Relaxed structures from a DFT study of Zr(NMe2)4 adsorbed on hydroxylated bixbyite In2O3(111), with 3.4 bridging OH per nm²

They can include metastable forms and reference structures, such as a clean host or a free molecule. Learned potentials proposed many of the starting structures, and made any amorphous part.

A slab (C8H36In48N4O78Zr), relaxed in r2SCAN+rVV10 with the first 49 atoms held:
175
Lattice="14.3236 0 0 -7.1618 12.4046 0 0 0 35" pbc="T T F"
H 4.276 0.312 5.001
H 11.913 3.546 5
H 5.291 8.563 5
H 0.086 6.326 5.257
H -1.729 9.163 5.256
H 1.632 9.319 5.257
O 4.125 0.157 5.938
O 12.12 3.493 5.937
O 5.232 8.755 5.94
O -0.043 6.332 6.211
O 1.694 9.202 6.211
O -1.659 9.272 6.21
O 3.449 5.996 6.622
O -3.696 6.417 6.621
O 0.241 12.394 6.621
O 8.838 3.029 6.812
O 5.363 3.233 6.812
O 7.277 6.14 6.812
O 10.528 0.131 6.859
O 2.008 3.218 6.858
O 8.942 9.053 6.859
In -1.904 5.331 7.169
In 3.492 8.091 7.17
In -1.595 11.385 7.169
In 3.666 1.933 7.328
In 7.031 1.986 7.265
In 10.812 2.209 7.328
In 9.084 5.096 7.264
In 5.364 5.319 7.264
In 7 8.26 7.328
In -0.003 8.269 7.389
In 1.7 5.216 7.525
In -3.497 8.32 7.525
In 1.79 11.269 7.525
In 0.347 2.245 7.673
In -5.394 10.978 7.673
In 5.04 11.583 7.672
O 1.87 0.644 7.817
O 12.826 1.298 7.816
O 6.782 10.46 7.818
O -0.257 4.351 8.133
O 3.517 10.007 8.134
O -3.268 10.448 8.133
O 5.279 0.783 8.196
O 11.002 4.181 8.196
O 5.197 7.437 8.195
O -1.653 7.294 8.305
O 1.667 7.327 8.305
O -0.021 10.185 8.306
O 5.471 4.923 9.337
O 8.719 5.163 9.347
O 7.335 2.22 9.354
O 3.503 2.358 9.526
O 7.44 8.213 9.52
O 10.528 1.84 9.578
O 1.966 4.887 9.68
O -3.917 8.263 9.664
O 1.951 11.658 9.72
O 0.304 2.035 9.832
O -5.58 11.143 9.834
O 5.253 11.651 9.841
In 2.059 0.881 10.134
In 12.547 1.358 10.143
In 5.425 1.278 10.205
In 10.479 4.013 10.229
In 5.569 7.074 10.203
In 6.878 10.185 10.165
In 0.022 4.161 10.287
In -3.604 10.323 10.283
In 3.57 10.355 10.322
In 7.176 4.101 10.41
In 1.809 6.927 10.444
In 8.901 6.973 10.442
In -2.059 7.384 10.431
In 3.838 4.22 10.469
In 0.259 10.48 10.46
In 8.751 1.185 10.601
O -1.625 9.532 10.734
O -0.27 6.272 10.76
O 1.91 9.024 10.761
O -1.9 3.413 10.893
O -3.28 12.384 10.892
O 5.18 9.048 10.954
O 10.841 5.919 11.105
O 3.781 6.421 11.134
O 6.865 0.044 11.162
O 5.651 2.99 11.449
O 6.994 6.029 11.366
O 8.877 3.264 11.498
O 12.704 0.943 12.258
O 1.639 1.006 12.273
O 7.166 10.496 12.303
O 9.024 7.543 12.415
O -3.945 10.201 12.417
O 0.323 3.985 12.46
O 3.369 4.072 12.47
O 3.586 10.69 12.539
O 9.046 0.742 12.663
O -1.869 7.628 12.745
O 1.522 6.971 12.799
O 0.331 10.147 12.759
In -0.323 6.076 12.94
In 2.107 9.061 12.928
In -1.848 9.673 12.904
In -1.597 3.131 13.031
In -3.749 12.35 13.036
In 5.355 9.437 13.117
In 0.013 0.013 13.196
In 3.541 6.048 13.333
In -3.65 6.395 13.276
In 10.93 0.264 13.424
In 7.289 6.333 13.422
In 8.731 9.32 13.438
In 0.048 12.308 13.358
In 1.917 2.948 13.459
In 5.243 3.128 13.501
O -1.918 11.599 13.644
In 9.007 3.04 13.658
O 11.013 2.382 13.83
O -1.958 5.114 13.77
O 8.997 5.178 13.788
O 3.798 8.138 13.767
O 5.513 5.209 13.91
O 3.662 1.817 14.025
O 6.907 8.321 14.043
O 7.035 2.022 14.216
O 0.072 1.964 14.381
O -5.498 11.428 14.379
O 5.498 11.491 14.389
O -4.059 8.214 14.639
O 2.23 4.784 14.708
H 2.376 10.795 15.104
H 1.084 9.552 15.23
H -0.072 1.996 15.332
H -5.408 11.564 15.328
O 9.91 0.552 15.407
H 5.497 11.428 15.35
N 0.431 11.54 15.529
H 10.472 1.318 15.589
H 2.421 4.742 15.649
H -4.117 8.106 15.593
H -1.067 10.028 15.642
C 1.462 10.515 15.625
H 7.083 4.24 15.815
N 8.941 3.217 15.965
H 5.396 3.248 16.08
C -0.771 10.967 16.142
H -1.611 11.653 16.082
H 10.639 4.468 16.166
H 8.455 5.263 16.209
Zr 7.944 1.242 16.306
H 10.984 2.765 16.385
C 8.012 4.277 16.383
H 4.141 2.087 16.529
C 10.232 3.532 16.573
H 1.74 10.313 16.669
C 5.064 2.575 16.875
N 6.089 1.617 17.226
H -0.578 10.714 17.194
H 7.77 4.195 17.453
H 3.153 11.989 17.552
H 4.809 3.218 17.734
H 10.128 3.642 17.661
H 4.709 0.261 18.09
N 8.845 0.955 18.164
C 10.03 0.163 18.429
C 5.614 0.835 18.35
H 6.374 0.128 18.686
H 10.886 0.8 18.71
H 5.347 1.477 19.204
H 7.643 2.354 19.173
H 2.704 11.874 19.268
C 8.509 1.718 19.351
H 9.348 2.36 19.661
H 8.284 1.061 20.206

A slab (C8H36In48N4O78Zr), relaxed in r2SCAN+rVV10 with the first 49 atoms held:
175
Lattice="14.3236 0 0 -7.1618 12.4046 0 0 0 35" pbc="T T F"
H 4.276 0.312 5.001
H 11.913 3.546 5
H 5.291 8.563 5
H 0.086 6.326 5.257
H -1.729 9.163 5.256
H 1.632 9.319 5.257
O 4.125 0.157 5.938
O 12.12 3.493 5.937
O 5.232 8.755 5.94
O -0.043 6.332 6.211
O 1.694 9.202 6.211
O -1.659 9.272 6.21
O 3.449 5.996 6.622
O -3.696 6.417 6.621
O 0.241 12.394 6.621
O 8.838 3.029 6.812
O 5.363 3.233 6.812
O 7.277 6.14 6.812
O 10.528 0.131 6.859
O 2.008 3.218 6.858
O 8.942 9.053 6.859
In -1.904 5.331 7.169
In 3.492 8.091 7.17
In -1.595 11.385 7.169
In 3.666 1.933 7.328
In 7.031 1.986 7.265
In 10.812 2.209 7.328
In 9.084 5.096 7.264
In 5.364 5.319 7.264
In 7 8.26 7.328
In -0.003 8.269 7.389
In 1.7 5.216 7.525
In -3.497 8.32 7.525
In 1.79 11.269 7.525
In 0.347 2.245 7.673
In -5.394 10.978 7.673
In 5.04 11.583 7.672
O 1.87 0.644 7.817
O 12.826 1.298 7.816
O 6.782 10.46 7.818
O -0.257 4.351 8.133
O 3.517 10.007 8.134
O -3.268 10.448 8.133
O 5.279 0.783 8.196
O 11.002 4.181 8.196
O 5.197 7.437 8.195
O -1.653 7.294 8.305
O 1.667 7.327 8.305
O -0.021 10.185 8.306
O 7.313 2.253 9.314
O 5.481 4.954 9.326
O 8.748 5.249 9.346
O 10.562 1.829 9.501
O 3.486 2.364 9.505
O 7.47 8.22 9.548
O 1.911 4.904 9.707
O -3.909 8.268 9.701
O 1.95 11.619 9.68
O 0.297 2.049 9.845
O -5.553 11.136 9.84
O 5.262 11.647 9.841
In 2.056 0.884 10.139
In 12.55 1.347 10.139
In 5.423 1.295 10.197
In 10.509 4.049 10.2
In 5.578 7.085 10.2
In 6.89 10.194 10.162
In -3.566 10.324 10.325
In 3.568 10.332 10.305
In 8.762 1.175 10.409
In 7.189 4.147 10.362
In -0.011 4.179 10.371
In 3.824 4.236 10.427
In -2.066 7.342 10.403
In 1.753 6.921 10.497
In 0.241 10.445 10.473
In 8.91 7.009 10.554
O 1.88 9.023 10.772
O -1.929 3.378 10.924
O -0.35 6.285 10.938
O 5.197 9.049 10.938
O -1.616 9.407 10.901
O -3.268 12.394 10.898
O 6.867 0.014 11.081
O 3.783 6.427 11.099
O 10.839 5.946 11.174
O 8.905 3.279 11.32
O 5.634 3.049 11.363
O 7.029 6.073 11.38
O 12.652 0.924 12.282
O 1.645 1.007 12.273
O 7.193 10.492 12.306
O 9.126 0.797 12.411
O 3.346 4.056 12.41
O 0.278 3.97 12.546
O -3.906 10.238 12.463
O 3.6 10.653 12.475
O 9.107 7.458 12.644
O 1.549 6.957 12.764
O 0.36 10.192 12.823
In 2.114 9.069 12.95
In -1.683 2.993 13.078
In 5.356 9.425 13.098
In -1.813 9.719 13.09
In -3.701 12.393 13.055
In 0.005 0.014 13.194
In -0.304 6.049 13.275
In 3.523 6.05 13.285
In 0.162 12.386 13.277
In 10.837 0.152 13.447
In 8.924 2.829 13.383
In 1.908 2.949 13.443
In 5.231 3.147 13.426
In 10.551 6.079 13.38
In 7.226 6.282 13.464
O -1.889 7.693 13.544
In 8.739 9.35 13.471
O -2.068 4.934 13.677
O 8.785 4.884 13.729
O -1.814 11.718 13.665
O 3.805 8.142 13.771
O 7.019 2.056 13.872
O 5.452 5.215 13.899
O 3.66 1.856 14.048
O 10.872 2.224 14.014
O 6.903 8.31 14.011
O 0.02 1.929 14.396
O -5.507 11.505 14.39
O 5.47 11.451 14.383
O 2.373 4.736 14.727
O 1.961 11.923 14.68
O -4.085 8.955 15.035
H 0.768 8.31 15.163
H -3.805 9.859 15.212
H -0.121 1.914 15.348
H 0.268 10.136 15.265
H 5.521 11.322 15.336
H -5.471 11.645 15.342
H 2.875 4.534 15.523
N -0.283 6.516 15.507
H 10.32 4.222 15.584
H 1.793 6.948 15.633
H 1.904 12.136 15.616
N 10.379 6.35 15.746
H 8.603 7.513 15.651
C 0.825 7.43 15.808
Zr -2.249 7.739 15.792
H 8.357 5.769 15.945
H -0.57 11.556 15.863
H -0.709 4.503 15.974
C -0.396 10.488 16.048
C 9 6.634 16.149
N -1.664 9.783 16.075
C 10.723 5.002 16.235
H -2.525 4.86 16.273
H 0.901 5.033 16.444
C -0.144 5.343 16.385
H -2.825 11.531 16.415
H 0.807 7.783 16.847
C -2.561 10.581 16.909
H 0.144 10.419 17.009
H 10.323 4.841 17.239
H 8.938 6.829 17.227
H -3.47 10.036 17.171
H -0.514 5.552 17.396
N -2.161 7.553 17.903
H -2.069 10.844 17.856
H -0.51 8.859 18.072
H 10.465 6.394 18.374
C -1.106 8.181 18.678
C -2.934 6.743 18.82
H -0.424 7.435 19.12
H -2.377 5.86 19.18
H -1.521 8.758 19.519
H -3.202 7.325 19.715

A slab (C8H36In48N4O78Zr), relaxed in r2SCAN+rVV10 with the first 49 atoms held:
175
Lattice="14.3236 0 0 -7.1618 12.4046 0 0 0 35" pbc="T T F"
H 4.276 0.312 5.001
H 11.913 3.546 5
H 5.291 8.563 5
H 0.086 6.326 5.257
H -1.729 9.163 5.256
H 1.632 9.319 5.257
O 4.125 0.157 5.938
O 12.12 3.493 5.937
O 5.232 8.755 5.94
O -0.043 6.332 6.211
O 1.694 9.202 6.211
O -1.659 9.272 6.21
O 3.449 5.996 6.622
O -3.696 6.417 6.621
O 0.241 12.394 6.621
O 8.838 3.029 6.812
O 5.363 3.233 6.812
O 7.277 6.14 6.812
O 10.528 0.131 6.859
O 2.008 3.218 6.858
O 8.942 9.053 6.859
In -1.904 5.331 7.169
In 3.492 8.091 7.17
In -1.595 11.385 7.169
In 3.666 1.933 7.328
In 7.031 1.986 7.265
In 10.812 2.209 7.328
In 9.084 5.096 7.264
In 5.364 5.319 7.264
In 7 8.26 7.328
In -0.003 8.269 7.389
In 1.7 5.216 7.525
In -3.497 8.32 7.525
In 1.79 11.269 7.525
In 0.347 2.245 7.673
In -5.394 10.978 7.673
In 5.04 11.583 7.672
O 1.87 0.644 7.817
O 12.826 1.298 7.816
O 6.782 10.46 7.818
O -0.257 4.351 8.133
O 3.517 10.007 8.134
O -3.268 10.448 8.133
O 5.279 0.783 8.196
O 11.002 4.181 8.196
O 5.197 7.437 8.195
O -1.653 7.294 8.305
O 1.667 7.327 8.305
O -0.021 10.185 8.306
O 7.27 2.269 9.347
O 8.687 5.202 9.337
O 5.414 4.939 9.353
O 10.552 1.852 9.521
O 7.45 8.189 9.525
O 3.489 2.364 9.578
O 1.955 4.883 9.72
O -3.915 8.256 9.68
O 1.95 11.662 9.664
O 0.298 2.026 9.841
O -5.554 11.12 9.832
O 5.275 11.662 9.833
In 2.062 0.857 10.144
In 6.893 10.178 10.134
In 5.396 1.321 10.23
In 12.541 1.353 10.165
In 10.501 4.041 10.203
In 5.553 7.065 10.204
In 0.019 4.132 10.322
In -3.572 10.302 10.287
In 3.578 10.361 10.283
In 8.748 1.207 10.443
In 7.122 4.137 10.411
In -2.07 7.372 10.444
In 0.26 10.494 10.431
In 1.781 6.938 10.458
In 8.894 6.968 10.468
In 3.809 4.23 10.601
O 1.903 9.044 10.734
O -0.305 6.235 10.76
O -1.597 9.5 10.76
O 5.2 9.051 10.891
O -3.258 12.341 10.894
O -1.919 3.392 10.954
O 6.865 0.054 11.106
O 10.829 5.917 11.134
O 3.764 6.435 11.16
O 8.883 3.331 11.366
O 6.924 6.014 11.447
O 5.548 3.082 11.499
O 1.626 0.931 12.259
O 12.667 0.949 12.303
O 7.211 10.481 12.272
O 9.179 0.816 12.416
O 3.642 10.719 12.417
O 0.302 3.951 12.54
O 9.002 7.45 12.469
O -3.875 10.131 12.46
O 3.278 4.197 12.662
O 0.376 10.207 12.745
O 1.456 7.043 12.757
O -1.889 7.599 12.798
In -0.371 6.047 12.928
In 2.137 9.166 12.904
In -1.741 9.645 12.94
In 5.405 9.475 13.035
In -3.654 12.22 13.032
In -1.669 3.046 13.117
In 7.165 12.386 13.196
In 10.627 6.312 13.333
In 0.199 12.366 13.277
In 10.865 0.181 13.439
In 1.925 2.806 13.428
In 8.999 2.923 13.422
In 3.468 6.207 13.354
In 7.248 6.3 13.498
In 8.754 9.269 13.458
O 3.84 8.263 13.642
In 5.29 3.083 13.66
O 3.718 1.674 13.835
O 7.146 2.022 13.792
O -2.016 5.044 13.767
O -1.756 11.54 13.771
O 8.914 5.024 13.909
O 10.912 2.261 14.044
O 6.902 8.324 14.021
O 5.394 5.301 14.21
O 0.041 1.896 14.391
O -5.499 11.358 14.381
O 5.482 11.451 14.379
O 1.979 11.809 14.639
O -4.137 8.079 14.707
H 1.001 4.935 15.1
H 0.556 6.671 15.229
H 5.555 11.303 15.328
H -5.399 11.467 15.333
H -0.016 1.926 15.352
O 2.696 3.553 15.41
N 2.607 6.26 15.526
H 3.084 2.684 15.584
C 1.208 5.867 15.622
H -4.268 7.935 15.649
H 2.026 8.309 15.624
H 1.915 11.913 15.593
H 7.296 4.156 15.805
N 5.478 3.065 15.967
H 7.304 6.103 16.069
C 2.696 7.593 16.132
H 3.706 7.987 16.075
H 5.714 0.972 16.192
H 7.492 2.459 16.219
Zr 4.275 4.925 16.298
H 4.065 1.524 16.397
C 6.861 3.34 16.383
H 6.944 7.782 16.495
C 5.104 1.795 16.588
H 0.896 5.723 16.666
C 6.886 6.743 16.851
N 5.535 6.358 17.191
H 2.373 7.555 17.182
H 6.911 3.602 17.45
H 1.685 3.681 17.571
H 5.245 1.843 17.676
H 7.559 6.641 17.719
H 5.057 8.253 18.012
N 3.597 4.313 18.172
C 5.092 7.187 18.295
C 2.329 3.668 18.45
H 4.096 6.897 18.631
H 2.47 2.616 18.753
H 5.405 4.701 19.172
H 5.774 7.111 19.156
H 1.802 4.166 19.279
C 4.427 4.259 19.36
H 4.58 3.22 19.692
H 3.964 4.794 20.204

A slab (C8H36In48N4O78Zr), relaxed in r2SCAN+rVV10 with the first 49 atoms held:
175
Lattice="14.3236 0 0 -7.1618 12.4046 0 0 0 35" pbc="T T F"
H 4.276 0.312 5.001
H 11.913 3.546 5
H 5.291 8.563 5
H 0.086 6.326 5.257
H -1.729 9.163 5.256
H 1.632 9.319 5.257
O 4.125 0.157 5.938
O 12.12 3.493 5.937
O 5.232 8.755 5.94
O -0.043 6.332 6.211
O 1.694 9.202 6.211
O -1.659 9.272 6.21
O 3.449 5.996 6.622
O -3.696 6.417 6.621
O 0.241 12.394 6.621
O 8.838 3.029 6.812
O 5.363 3.233 6.812
O 7.277 6.14 6.812
O 10.528 0.131 6.859
O 2.008 3.218 6.858
O 8.942 9.053 6.859
In -1.904 5.331 7.169
In 3.492 8.091 7.17
In -1.595 11.385 7.169
In 3.666 1.933 7.328
In 7.031 1.986 7.265
In 10.812 2.209 7.328
In 9.084 5.096 7.264
In 5.364 5.319 7.264
In 7 8.26 7.328
In -0.003 8.269 7.389
In 1.7 5.216 7.525
In -3.497 8.32 7.525
In 1.79 11.269 7.525
In 0.347 2.245 7.673
In -5.394 10.978 7.673
In 5.04 11.583 7.672
O 1.87 0.644 7.817
O 12.826 1.298 7.816
O 6.782 10.46 7.818
O -0.257 4.351 8.133
O 3.517 10.007 8.134
O -3.268 10.448 8.133
O 5.279 0.783 8.196
O 11.002 4.181 8.196
O 5.197 7.437 8.195
O -1.653 7.294 8.305
O 1.667 7.327 8.305
O -0.021 10.185 8.306
O 7.292 2.252 9.337
O 5.425 4.936 9.334
O 8.71 5.208 9.326
O 10.54 1.847 9.521
O 3.475 2.351 9.546
O 7.457 8.219 9.526
O 1.939 4.884 9.71
O -3.897 8.269 9.687
O 1.956 11.649 9.688
O -5.556 11.119 9.838
O 5.263 11.637 9.831
O 0.293 2.034 9.851
In 2.054 0.854 10.139
In 5.402 1.29 10.206
In 12.533 1.343 10.165
In 10.508 4.034 10.212
In 5.6 7.08 10.182
In 6.888 10.194 10.179
In -0.018 4.167 10.344
In -3.574 10.317 10.301
In 3.58 10.337 10.303
In 7.144 4.139 10.36
In 0.267 10.492 10.45
In 8.75 1.202 10.459
In 3.791 4.213 10.527
In 1.76 6.923 10.458
In 8.914 6.982 10.453
In -2.047 7.378 10.463
O -0.289 6.282 10.835
O 1.899 9.02 10.755
O -1.597 9.513 10.767
O -3.251 12.357 10.918
O -1.929 3.372 10.967
O 5.202 9.034 10.96
O 6.863 0.057 11.126
O 10.838 5.924 11.122
O 3.791 6.429 11.071
O 5.54 3.071 11.387
O 8.871 3.338 11.376
O 6.986 6.027 11.385
O 1.668 0.901 12.247
O 12.562 0.872 12.262
O 7.184 10.517 12.325
O 9.103 0.852 12.464
O 0.297 4.044 12.498
O 9.027 7.484 12.454
O -3.869 10.171 12.477
O 3.589 10.665 12.469
O 3.265 4.162 12.639
O 1.591 6.963 12.8
O -1.876 7.617 12.843
O 0.373 10.209 12.764
In 2.124 9.105 12.924
In -1.76 9.682 12.933
In -1.641 2.99 13.142
In -0.321 6.073 13.107
In 5.388 9.47 13.116
In -3.671 12.306 13.08
In 14.285 0.05 13.247
In 3.66 6.192 13.179
In 7.314 0.005 13.317
In 10.65 6.313 13.306
In 10.814 0.175 13.447
In 1.785 2.78 13.403
In 8.966 2.948 13.446
In 7.318 6.307 13.445
In 5.224 3.161 13.459
In 8.752 9.307 13.459
O -2.045 5.001 13.776
O 3.821 8.201 13.807
O -1.779 11.591 13.781
O 7.042 2.132 13.897
O 8.955 5.045 13.914
O 5.486 5.259 13.906
O 3.685 1.808 13.966
O 6.917 8.306 14.043
O 10.87 2.251 14.056
O -0.048 1.92 14.257
O -5.474 11.401 14.391
O 5.417 11.422 14.407
O -4.175 8.103 14.731
O 1.901 11.862 14.693
H 0.181 8.75 14.802
O 1.963 3.94 15.285
H 2.914 4.083 15.299
H 1.708 7.969 15.309
H -5.381 11.526 15.341
H -1.976 7.58 15.372
H 5.488 11.32 15.361
N -0.017 6.76 15.533
C 0.642 8.068 15.533
H -4.466 7.89 15.624
H 1.84 12.114 15.619
H -0.092 2.747 15.68
C -1.387 6.943 16.041
H -2.19 3.815 16.052
H -1.909 5.985 16.092
H 4.917 5.532 16.389
H 0.547 8.565 16.508
N -0.251 3.202 16.62
H 12.224 2.169 16.661
Zr 0.957 5.206 16.659
C -1.714 3.184 16.804
H 4.061 4.023 16.756
N 2.906 5.773 17.028
H -1.38 7.422 17.029
H 3.657 7.751 16.976
C 4.175 5.071 17.054
H 1.484 2.301 17.402
H 0.038 1.279 17.465
C 0.406 2.304 17.583
C 3.052 7.095 17.616
H -1.977 3.526 17.804
H 2.079 7.57 17.764
H 4.596 5.061 18.071
H -1.623 5.694 18.413
H 0.211 2.64 18.602
H 3.535 7.04 18.603
N 0.456 5.407 18.68
C -0.887 5.551 19.206
H 2.394 5.062 19.417
H -1.196 4.669 19.791
C 1.375 5.193 19.781
H -0.959 6.418 19.881
H 1.105 4.3 20.367
H 1.365 6.042 20.481

A slab (C8H36In48N4O78Zr), relaxed in r2SCAN+rVV10 with the first 49 atoms held:
175
Lattice="14.3236 0 0 -7.1618 12.4046 0 0 0 35" pbc="T T F"
H 4.276 0.312 5.001
H 11.913 3.546 5
H 5.291 8.563 5
H 0.086 6.326 5.257
H -1.729 9.163 5.256
H 1.632 9.319 5.257
O 4.125 0.157 5.938
O 12.12 3.493 5.937
O 5.232 8.755 5.94
O -0.043 6.332 6.211
O 1.694 9.202 6.211
O -1.659 9.272 6.21
O 3.449 5.996 6.622
O -3.696 6.417 6.621
O 0.241 12.394 6.621
O 8.838 3.029 6.812
O 5.363 3.233 6.812
O 7.277 6.14 6.812
O 10.528 0.131 6.859
O 2.008 3.218 6.858
O 8.942 9.053 6.859
In -1.904 5.331 7.169
In 3.492 8.091 7.17
In -1.595 11.385 7.169
In 3.666 1.933 7.328
In 7.031 1.986 7.265
In 10.812 2.209 7.328
In 9.084 5.096 7.264
In 5.364 5.319 7.264
In 7 8.26 7.328
In -0.003 8.269 7.389
In 1.7 5.216 7.525
In -3.497 8.32 7.525
In 1.79 11.269 7.525
In 0.347 2.245 7.673
In -5.394 10.978 7.673
In 5.04 11.583 7.672
O 1.87 0.644 7.817
O 12.826 1.298 7.816
O 6.782 10.46 7.818
O -0.257 4.351 8.133
O 3.517 10.007 8.134
O -3.268 10.448 8.133
O 5.279 0.783 8.196
O 11.002 4.181 8.196
O 5.197 7.437 8.195
O -1.653 7.294 8.305
O 1.667 7.327 8.305
O -0.021 10.185 8.306
O 7.308 2.247 9.331
O 5.467 4.97 9.341
O 8.71 5.234 9.331
O 10.543 1.826 9.517
O 3.494 2.352 9.522
O 7.46 8.213 9.544
O 1.952 4.883 9.683
O -3.903 8.275 9.709
O 1.925 11.642 9.694
O 0.285 2.022 9.824
O -5.538 11.134 9.848
O 5.24 11.646 9.837
In 6.88 10.19 10.147
In 2.063 0.875 10.154
In 5.399 1.301 10.211
In 12.543 1.337 10.16
In 10.484 3.995 10.175
In 5.577 7.08 10.209
In 0.003 4.128 10.301
In -3.533 10.328 10.337
In 3.554 10.332 10.31
In 7.176 4.158 10.366
In 8.745 1.193 10.455
In 3.824 4.232 10.46
In 1.785 6.928 10.454
In 8.912 7.017 10.538
In -2.048 7.392 10.451
In 0.237 10.491 10.471
O -0.285 6.235 10.752
O 1.864 9.029 10.786
O -1.57 9.493 10.841
O -1.941 3.37 10.949
O 5.165 9.035 10.925
O 10.802 5.886 11.041
O -3.259 12.39 10.983
O 3.77 6.432 11.131
O 6.83 0.061 11.181
O 5.617 3.071 11.367
O 8.881 3.322 11.382
O 7.062 6.089 11.408
O 1.631 1.093 12.235
O 7.137 10.463 12.248
O 12.67 0.908 12.3
O 9.149 0.828 12.442
O 0.29 3.952 12.458
O 3.353 4.097 12.47
O -3.764 10.14 12.468
O 3.577 10.654 12.486
O -1.953 7.463 12.715
O 9.166 7.494 12.683
O 1.474 6.999 12.801
O 0.342 10.285 12.799
In -0.34 5.992 12.935
In 2.087 9.1 12.957
In -1.646 2.977 13.103
In 10.687 6.07 13.148
In 5.365 9.414 13.093
In -1.734 9.533 13.127
In -3.77 12.297 13.122
In -7.114 12.395 13.188
In 3.509 6.07 13.327
In 0.184 12.401 13.319
In 1.911 2.932 13.432
In 8.973 2.884 13.442
In 5.24 3.178 13.43
In 10.861 0.154 13.456
In 7.313 6.316 13.493
In 8.761 9.455 13.492
O -1.98 4.946 13.777
O 3.783 8.148 13.77
O 7.042 2.07 13.879
O 8.964 4.984 13.89
O 5.503 5.243 13.89
O 3.712 1.824 13.989
O 10.903 2.233 14.037
O 6.945 8.33 14.033
O -5.506 11.512 14.2
O -1.973 11.486 14.221
O 0.028 1.983 14.382
O 5.453 11.43 14.377
O 2.185 4.787 14.681
O 1.938 11.97 14.72
H -0.623 6.934 15.214
H 0.974 8.639 15.175
O -4.099 9.277 15.196
H -0.106 1.969 15.335
N -1.125 8.997 15.283
H 5.537 11.299 15.327
H -2.349 7.272 15.392
H 0.517 10.344 15.395
H 2.301 4.783 15.635
H -4.139 8.422 15.637
H 1.876 12.276 15.63
C -1.356 7.621 15.678
C 0.245 9.325 15.659
H -4.998 11.782 15.701
H 6.603 0.519 15.756
H 3.488 1.316 16.189
Zr -2.558 10.579 16.17
N -4.53 11.852 16.641
H 0.407 9.191 16.738
C 6.546 0.551 16.841
H -1.244 7.481 16.758
C 2.841 0.868 16.945
H 1.882 1.407 16.945
H 6.189 1.56 17.1
H -5.781 10.273 17.221
H 7.566 0.463 17.256
N -1.496 11.931 17.36
H -4.708 8.479 17.489
C -5.467 11.247 17.593
H -6.358 11.877 17.713
N -2.783 9.29 17.84
H 3.291 0.979 17.931
H -3.476 7.282 17.944
C -3.824 8.317 18.106
H -0.856 9.701 18.595
H -4.996 11.118 18.569
H -1.359 8.01 18.76
C -1.71 9.054 18.791
C -1.671 12.149 18.783
H 5.202 0.786 18.989
H -4.158 8.368 19.154
H -2.44 11.493 19.19
H -0.738 11.972 19.341
H -2.042 9.233 19.826
